- Al2In2SSe3 (space group P3m1): PBE+D3(BJ) heat of formation -0.59 eV per atom